In-Ga-Zn oxide (amorphous, 1:4:1 metal atomic ratio), O atom (bonded to 3 Ga; 3.94 Å from the defect) at interstitial H (charge -1; as a hydroxyl; nearest metals Ga at 2.3 Å, Ga at 2.4 Å, Ga at 2.6 Å, Ga at 2.7 Å and Ga at 2.8 Å) / r2SCAN meta-GGA (remark: not checked against measurements; a learned potential made the glass; metals trap two of the electrons, and in HSE06 such forms are almost never as stable as charge +1; includes a lasting rearrangement of the glass; without the cell's charged background, about 0.2 eV higher per unit of positive charge; with the core hole its sign may differ) / initial-state O 1s binding-energy shift (relative to its element's mean in the defect-free film): -0.20 eV / initial-state O 1s binding-energy shift (relative to the same atom without the defect): 0.17 eV
amorphous In-Zn oxide (In:Zn = 1:5), O atom (bonded to 4 Zn; 3.95 Å from the defect) at an O vacancy (charge +2; the missing O was bonded to 2 In and 2 Zn; nearest metals Zn at 2.3 Å, Zn at 2.4 Å, In at 2.4 Å, In at 2.7 Å and Zn at 2.9 Å) / r2SCAN meta-GGA (remark: not checked against measurements; a learned potential made the glass; without the cell's charged background, about 0.2 eV higher per unit of positive charge; with the core hole its sign may differ) / initial-state O 1s binding-energy shift (relative to its element's mean in the defect-free film): 0.12 eV / initial-state O 1s binding-energy shift (relative to the same atom without the defect): 0.05 eV
In-Ga-Zn oxide (amorphous, 1:3:2 metal atomic ratio), O atom (bonded to 3 Ga; 3.14 Å from the defect) at an O vacancy (charge 0; the missing O was bonded to 2 Ga and 1 Zn; nearest metals Ga at 1.7 Å, Ga at 1.7 Å, Zn at 2.8 Å, Ga at 3.2 Å and Ga at 3.3 Å) / r2SCAN meta-GGA (remark: not checked against measurements; a learned potential made the glass; with the core hole its sign may differ) / initial-state O 1s binding-energy shift (relative to its element's mean in the defect-free film): 0.06 eV / initial-state O 1s binding-energy shift (relative to the same atom without the defect): 0.08 eV
amorphous In-Ga-Zn oxide (In:Ga:Zn = 2:1:3), O atom (bonded to 1 Ga and 2 Zn; 2.84 Å from the defect) at an O vacancy holding one H (charge +1; as H on metal; the missing O was bonded to 1 In, 1 Ga and 1 Zn; nearest metals Zn at 1.9 Å, In at 2.2 Å, In at 3.0 Å, Zn at 3.1 Å and Zn at 3.1 Å) / r2SCAN meta-GGA (remark: not checked against measurements; a learned potential made the glass; includes a lasting rearrangement of the glass; without the cell's charged background, about 0.2 eV higher per unit of positive charge; with the core hole its sign may differ) / initial-state O 1s binding-energy shift (relative to its element's mean in the defect-free film): -0.13 eV / initial-state O 1s binding-energy shift (relative to the same atom without the defect): -0.03 eV
In-Ga-Zn oxide (amorphous, 3:2:1 metal atomic ratio), O atom (bonded to 2 In and 1 Ga; to 2 In and 2 Ga without the defect; 2.67 Å from the defect) at an O vacancy (charge +2; the missing O was bonded to 2 In, 1 Ga and 1 Zn; nearest metals Ga at 2.0 Å, In at 2.1 Å, Zn at 2.2 Å, In at 2.2 Å and In at 3.4 Å) / r2SCAN meta-GGA (remark: not checked against measurements; a learned potential made the glass; without the cell's charged background, about 0.2 eV higher per unit of positive charge; with the core hole its sign may differ) / initial-state O 1s binding-energy shift (relative to its element's mean in the defect-free film): -0.25 eV / initial-state O 1s binding-energy shift (relative to the same atom without the defect): -0.10 eV
amorphous indium zinc oxide with an atomic In:Zn ratio of 2:1, O atom (bonded to 2 In and 1 Zn; 3.21 Å from the defect) at an O vacancy (charge +2; the missing O was bonded to 2 In and 1 Zn; nearest metals In at 2.4 Å, Zn at 2.6 Å, In at 2.8 Å, In at 3.0 Å and In at 3.1 Å) / r2SCAN meta-GGA (remark: not checked against measurements; a learned potential made the glass; without the cell's charged background, about 0.2 eV higher per unit of positive charge; with the core hole its sign may differ) / initial-state O 1s binding-energy shift (relative to its element's mean in the defect-free film): 0.08 eV / initial-state O 1s binding-energy shift (relative to the same atom without the defect): 0.16 eV
In-Ga-Zn oxide (amorphous, 3:1:1 metal atomic ratio), O atom (bonded to 3 In; 2.69 Å from the defect) at interstitial H (charge -1; as H on metal; nearest metals Zn at 1.9 Å, In at 1.9 Å, In at 2.1 Å, In at 3.1 Å and In at 3.2 Å) / r2SCAN meta-GGA (remark: not checked against measurements; a learned potential made the glass; usually not the lowest form at this charge; includes a lasting rearrangement of the glass; without the cell's charged background, about 0.2 eV higher per unit of positive charge; with the core hole its sign may differ) / initial-state O 1s binding-energy shift (relative to its element's mean in the defect-free film): -0.18 eV / initial-state O 1s binding-energy shift (relative to the same atom without the defect): 0.01 eV
In₂O₃ in the amorphous state, O atom (bonded to 4 In; 2.50 Å from the defect) at interstitial H (charge +1; as a hydroxyl; nearest metals In at 2.4 Å, In at 2.7 Å, In at 2.7 Å, In at 2.8 Å and In at 2.8 Å) / r2SCAN meta-GGA (remark: not checked against measurements; a learned potential made the glass; without the cell's charged background, about 0.2 eV higher per unit of positive charge; with the core hole its sign may differ) / initial-state O 1s binding-energy shift (relative to its element's mean in the defect-free film): 0.02 eV / initial-state O 1s binding-energy shift (relative to the same atom without the defect): 0.04 eV
amorphous gallium zinc oxide with an atomic Ga:Zn ratio of 2:1, O atom (bonded to 1 Ga and 2 Zn; 3.79 Å from the defect) at an O vacancy holding two H (charge +2; as one H on metal and a hydroxyl; the missing O was bonded to 2 Ga and 2 Zn; nearest metals Ga at 1.7 Å, Ga at 2.3 Å, Zn at 2.4 Å, Zn at 2.5 Å and Ga at 3.5 Å) / r2SCAN meta-GGA (remark: not checked against measurements; a learned potential made the glass; without the cell's charged background, about 0.2 eV higher per unit of positive charge; with the core hole its sign may differ) / initial-state O 1s binding-energy shift (relative to its element's mean in the defect-free film): -0.09 eV / initial-state O 1s binding-energy shift (relative to the same atom without the defect): 0.36 eV
In-Ga-Zn oxide (amorphous, 1:1:2 metal atomic ratio), O atom (bonded to 2 In and 2 Zn; 3.15 Å from the defect) at interstitial H (charge -1; as H on metal; nearest metals Ga at 1.7 Å, Zn at 1.8 Å, Zn at 2.3 Å, Ga at 2.4 Å and Ga at 3.5 Å) / r2SCAN meta-GGA (remark: not checked against measurements; a learned potential made the glass; usually not the lowest form at this charge; without the cell's charged background, about 0.2 eV higher per unit of positive charge; with the core hole its sign may differ) / initial-state O 1s binding-energy shift (relative to its element's mean in the defect-free film): -0.28 eV / initial-state O 1s binding-energy shift (relative to the same atom without the defect): -0.35 eV
amorphous gallium zinc oxide with an atomic Ga:Zn ratio of 1:2, O atom (bonded to 3 Ga; 3.03 Å from the defect) at an O vacancy (charge 0; the missing O was bonded to 2 Ga and 1 Zn; nearest metals Zn at 1.5 Å, Ga at 1.9 Å, Ga at 2.4 Å, Zn at 3.2 Å and Zn at 3.4 Å) / r2SCAN meta-GGA (remark: not checked against measurements; a learned potential made the glass; with the core hole its sign may differ) / initial-state O 1s binding-energy shift (relative to its element's mean in the defect-free film): 0.23 eV / initial-state O 1s binding-energy shift (relative to the same atom without the defect): 0.07 eV
amorphous gallium zinc oxide with an atomic Ga:Zn ratio of 1:5, O atom (of a hydroxyl; neighbours Zn at 1.99 Å (which has 4 O), Zn at 2.00 Å (5 O), Zn at 2.07 Å (5 O); H at 1.008 Å; 1.01 Å from the defect) at interstitial H (charge +1; as a hydroxyl; nearest metals Zn at 2.4 Å, Zn at 2.5 Å, Zn at 2.5 Å, Zn at 2.6 Å and Zn at 2.8 Å) / r2SCAN meta-GGA (remark: not checked against measurements; a learned potential made the glass; includes a lasting rearrangement of the glass; without the cell's charged background, about 0.2 eV higher per unit of positive charge; with the core hole its sign may differ) / initial-state O 1s binding-energy shift (relative to its element's mean in the defect-free film): 0.05 eV / initial-state O 1s binding-energy shift (relative to the same atom without the defect): 0.47 eV
amorphous gallium zinc oxide with an atomic Ga:Zn ratio of 5:1, O atom (bonded to 2 Ga and 1 Zn; 3.16 Å from the defect) at an O vacancy with one H 2.8 Å away (charge -1; as H on metal; the missing O was bonded to 3 Ga; the metals nearest to the vacant site are Ga at 1.5 Å, Ga at 1.6 Å, Ga at 2.3 Å, Ga at 2.9 Å and Ga at 3.1 Å) / r2SCAN meta-GGA (remark: not checked against measurements; a learned potential made the glass; metals trap two of the electrons; without the cell's charged background, about 0.2 eV higher per unit of positive charge; with the core hole its sign may differ) / initial-state O 1s binding-energy shift (relative to its element's mean in the defect-free film): -0.32 eV / initial-state O 1s binding-energy shift (relative to the same atom without the defect): -0.42 eV
In-Ga-Zn oxide (amorphous, 1:3:6 metal atomic ratio), O atom (bonded to 1 Ga and 3 Zn; 3.12 Å from the defect) at an O vacancy holding one H (charge +1; as H on metal; the missing O was bonded to 4 Zn; nearest metals Zn at 2.0 Å, Zn at 2.0 Å, Zn at 2.9 Å, Zn at 2.9 Å and Zn at 3.3 Å) / r2SCAN meta-GGA (remark: not checked against measurements; a learned potential made the glass; without the cell's charged background, about 0.2 eV higher per unit of positive charge; with the core hole its sign may differ) / initial-state O 1s binding-energy shift (relative to its element's mean in the defect-free film): 0.52 eV / initial-state O 1s binding-energy shift (relative to the same atom without the defect): 0.09 eV
In-Ga-Zn oxide (amorphous, 2:3:1 metal atomic ratio), O atom (bonded to 1 In, 2 Ga and 1 Zn; 3.80 Å from the defect) at interstitial H (charge -1; as a hydroxyl; nearest metals Zn at 2.3 Å, Zn at 2.4 Å, In at 2.6 Å, Ga at 2.6 Å and Ga at 2.7 Å) / r2SCAN meta-GGA (remark: not checked against measurements; a learned potential made the glass; metals trap two of the electrons, and in HSE06 such forms are almost never as stable as charge +1; includes a lasting rearrangement of the glass; without the cell's charged background, about 0.2 eV higher per unit of positive charge; with the core hole its sign may differ) / initial-state O 1s binding-energy shift (relative to its element's mean in the defect-free film): 0.37 eV / initial-state O 1s binding-energy shift (relative to the same atom without the defect): 0.04 eV
amorphous indium zinc oxide with an atomic In:Zn ratio of 1:2, O atom (bonded to 2 In and 2 Zn; 3.64 Å from the defect) at an O vacancy (charge +2; the missing O was bonded to 2 In and 2 Zn; nearest metals In at 2.2 Å, Zn at 2.2 Å, In at 2.3 Å, Zn at 2.8 Å and Zn at 3.4 Å) / r2SCAN meta-GGA (remark: not checked against measurements; a learned potential made the glass; without the cell's charged background, about 0.2 eV higher per unit of positive charge; with the core hole its sign may differ) / initial-state O 1s binding-energy shift (relative to its element's mean in the defect-free film): 0.17 eV / initial-state O 1s binding-energy shift (relative to the same atom without the defect): 0.17 eV
In-Ga-Zn oxide (amorphous, 10:1:1 metal atomic ratio), O atom (bonded to 3 In and 1 Zn; 3.42 Å from the defect) at an O vacancy (charge 0; the missing O was bonded to 3 In; nearest metals In at 2.1 Å, In at 2.2 Å, In at 2.8 Å, In at 3.6 Å and In at 3.6 Å) / r2SCAN meta-GGA (remark: not checked against measurements; a learned potential made the glass; it may ionize in a larger cell; includes a lasting rearrangement of the glass; with the core hole its sign may differ) / initial-state O 1s binding-energy shift (relative to its element's mean in the defect-free film): -0.40 eV / initial-state O 1s binding-energy shift (relative to the same atom without the defect): -0.11 eV
amorphous indium zinc oxide with an atomic In:Zn ratio of 1:3, O atom (bonded to 1 In and 3 Zn; 3.80 Å from the defect) at an O vacancy holding one H (charge +1; as H on metal; the missing O was bonded to 3 In and 1 Zn; nearest metals In at 2.0 Å, In at 2.3 Å, Zn at 2.6 Å, In at 2.7 Å and In at 3.6 Å) / r2SCAN meta-GGA (remark: not checked against measurements; a learned potential made the glass; without the cell's charged background, about 0.2 eV higher per unit of positive charge; with the core hole its sign may differ) / initial-state O 1s binding-energy shift (relative to its element's mean in the defect-free film): -0.03 eV / initial-state O 1s binding-energy shift (relative to the same atom without the defect): 0.17 eV
amorphous indium gallium oxide with an atomic In:Ga ratio of 1:1, O vacancy (charge +2) / r2SCAN meta-GGA (remark: not checked against measurements; a learned potential made the glass; without the cell's charged background, about 0.2 eV higher per unit of positive charge; with the core hole its sign may differ; some sites aren't minima in HSE06; some sites include a lasting rearrangement of the glass) / initial-state O 1s binding-energy shift (averaged over the O within 4 Å of the defect, relative to the same atoms without it, mean over 38 sites): 0.16 eV / initial-state O 1s binding-energy shift (averaged over the O within 4 Å of the defect, relative to the same atoms without it, lowest of 38 sites): -0.10 eV / initial-state O 1s binding-energy shift (averaged over the O within 4 Å of the defect, relative to the same atoms without it, highest of 38 sites): 0.46 eV
In-Ga-Zn oxide (amorphous, 1:2:1 metal atomic ratio), O atom (bonded to 1 In, 1 Ga and 1 Zn; 3.75 Å from the defect) at interstitial H (charge -1; as H on metal; nearest metals Zn at 1.6 Å, Ga at 1.9 Å, Ga at 3.0 Å, Ga at 3.1 Å and Ga at 3.2 Å) / r2SCAN meta-GGA (remark: not checked against measurements; a learned potential made the glass; usually not the lowest form at this charge; without the cell's charged background, about 0.2 eV higher per unit of positive charge; with the core hole its sign may differ) / initial-state O 1s binding-energy shift (relative to its element's mean in the defect-free film): 0.05 eV / initial-state O 1s binding-energy shift (relative to the same atom without the defect): 0.00 eV
In-Ga-Zn oxide (amorphous, 3:1:2 metal atomic ratio), O atom (bonded to 1 In, 1 Ga and 1 Zn; 3.43 Å from the defect) at an O vacancy with one H 4.4 Å away (charge -1; as H on metal; the missing O was bonded to 3 In; the metals nearest to the vacant site are In at 1.5 Å, In at 2.2 Å, Ga at 2.5 Å, In at 2.7 Å and In at 3.5 Å) / r2SCAN meta-GGA (remark: not checked against measurements; a learned potential made the glass; it may ionize in a larger cell; metals trap two of the electrons, and in HSE06 such forms are almost never as stable as charge +1; includes a lasting rearrangement of the glass; without the cell's charged background, about 0.2 eV higher per unit of positive charge; with the core hole its sign may differ) / initial-state O 1s binding-energy shift (relative to its element's mean in the defect-free film): 0.03 eV / initial-state O 1s binding-energy shift (relative to the same atom without the defect): 0.18 eV
amorphous gallium zinc oxide with an atomic Ga:Zn ratio of 1:1, O atom (bonded to 2 Ga and 1 Zn; 3.73 Å from the defect) at an O vacancy (charge 0; the missing O was bonded to 2 Ga and 1 Zn; nearest metals Ga at 1.5 Å, Ga at 1.7 Å, Zn at 2.5 Å, Ga at 3.5 Å and Ga at 3.8 Å) / r2SCAN meta-GGA (remark: not checked against measurements; a learned potential made the glass; with the core hole its sign may differ) / initial-state O 1s binding-energy shift (relative to its element's mean in the defect-free film): 0.21 eV / initial-state O 1s binding-energy shift (relative to the same atom without the defect): 0.13 eV
amorphous In-Ga oxide (In:Ga = 2:1), O atom (bonded to 2 In and 1 Ga; 1.99 Å from the defect) at interstitial H (charge -1; as a hydroxyl; nearest metals Ga at 2.6 Å, In at 2.7 Å, In at 2.7 Å, In at 2.8 Å and Ga at 3.0 Å) / r2SCAN meta-GGA (remark: not checked against measurements; a learned potential made the glass; it may ionize in a larger cell; metals trap two of the electrons, and in HSE06 such forms are almost never as stable as charge +1; without the cell's charged background, about 0.2 eV higher per unit of positive charge; with the core hole its sign may differ) / initial-state O 1s binding-energy shift (relative to its element's mean in the defect-free film): -0.09 eV / initial-state O 1s binding-energy shift (relative to the same atom without the defect): 0.19 eV
amorphous In-Ga oxide (In:Ga = 3:1), O atom (bonded to 1 In and 2 Ga; to 2 In and 1 Ga without the defect; 2.36 Å from the defect) at an O vacancy (charge +2; the missing O was bonded to 2 In and 1 Ga; nearest metals In at 2.3 Å, Ga at 2.3 Å, In at 2.4 Å, Ga at 3.2 Å and In at 3.4 Å) / r2SCAN meta-GGA (remark: not checked against measurements; a learned potential made the glass; includes a lasting rearrangement of the glass; without the cell's charged background, about 0.2 eV higher per unit of positive charge; with the core hole its sign may differ) / initial-state O 1s binding-energy shift (relative to its element's mean in the defect-free film): -0.20 eV / initial-state O 1s binding-energy shift (relative to the same atom without the defect): 0.37 eV